Computed values

We ran DFT (r2SCAN) on NaScS2 [P-3m1] and found that its calculated smallest direct gap is 2.817 eV.

We ran DFT (LDA) on tetragonal CuGa5Te8 [P-42m] and found that its calculated smallest direct gap is 0.205 eV.